DFT results

Task: estimate the r2SCAN+rVV10 result for amorphous Si72Ca17Y11 oxide (remark: a learned potential made the glass).
Answer: mass density (ρ) 2.77 g/cm3

Q: What does r2SCAN+rVV10 give for amorphous Hf89Zr11 oxide (remark: a learned potential made the glass)?
A: The electronic dielectric constant is 4.45 and the ε_s is 20.4.

Task: estimate the r2SCAN+rVV10 result for Se₄₆Te₂₄Sb₂₃Ge₇ glass (remark: a learned potential made the glass).
Answer: mass density (ρ) 5.23 g/cm3

Task: estimate the r2SCAN with HSE06's shift result for Ge₄₀S₂₉Se₁₉Te₁₂ glass (remark: a learned potential made the glass; this method failed a lab check: Tauc gap, between like materials).
Answer: theoretical Tauc gap 1.183 eV